First-principles data

Within RPBE//r²SCAN+rVV10, the removal of one surface atom as HfBr4(g) on pristine monoclinic HfO₂(1̄11) slab after swapping 6.9 O atoms per nm² for 2 Br atoms each (1.31 nm² supercell) (remark: not checked against measurements; a rebuilt layer, which a real surface needn't reach; an upper bound) is found to have an energy required for removal at the least strongly held site found, any ligands being taken from the surface of -1.53 eV.
The removal of one surface atom as Cu(g) on Cu (111) surface, no adsorbates (0.66 nm² supercell) was studied in RPBE//r²SCAN+rVV10 (remark: not checked against measurements; an upper bound), where its energy required for removal at the least strongly held site found, any ligands being taken from the surface equals 3.77 eV.
Within rev-vdW-DF2//r²SCAN+rVV10, the removal of one surface atom as AlBr(g) on Al(110) + 4.4 Br/nm² (adsorbed on the bare surface) (0.90 nm² supercell) (remark: not checked against measurements; an upper bound) is found to have an energy required for removal at the least strongly held site found, any ligands being taken from the surface of 2.07 eV.
The removal of one surface atom as SiI(g) on Si(100)-(2×1):H (one H on each dimer atom) with 5.1 H per nm² replaced by I (1.18 nm² supercell) was studied in rev-vdW-DF2//r²SCAN+rVV10 (remark: not checked against measurements; an upper bound), where its energy required for removal at the least strongly held site found, any ligands being taken from the surface equals 5.64 eV.
The removal of one surface atom as ZnBr2(g) on initially bare wurtzite ZnO(101̄0) with 3.0 O per 100 Å² each replaced by 2 Br (1.34 nm² supercell) was studied in rev-vdW-DF2//r²SCAN+rVV10 (remark: not checked against measurements; a rebuilt layer, which a real surface needn't reach; an upper bound), where its energy required for removal at the least strongly held site found, any ligands being taken from the surface equals 2.49 eV.
The removal of one surface atom as GeH(g) on initially bare Si0.5Ge0.5(100), with buckled dimers (p(2×2)), after adsorbing 0.8 HF per nm² (1.23 nm² cell) was studied in RPBE//r²SCAN+rVV10 (remark: not checked against measurements; an upper bound; one random arrangement of the alloy), where its energy required for removal at the least strongly held site found, any ligands being taken from the surface equals 4.45 eV.
Within r²SCAN+rVV10, the removal of one surface atom as GeBr4(g) on initially bare Ge(100), with buckled dimers (p(2×2)), after adsorbing 6.3 Br per nm² (1.28 nm² cell) (remark: not checked against measurements; an upper bound) is found to have an energy required for removal at the least strongly held site found, any ligands being taken from the surface of 5.20 eV.
Within r²SCAN+rVV10, the removal of one surface atom as ZrCl4(g) on pristine monoclinic ZrO₂(1̄11) slab after swapping 6.8 O atoms per nm² for 2 Cl atoms each (1.33 nm² supercell) (remark: not checked against measurements; a rebuilt layer, which a real surface needn't reach; an upper bound) is found to have an energy required for removal at the least strongly held site found, any ligands being taken from the surface of 1.13 eV.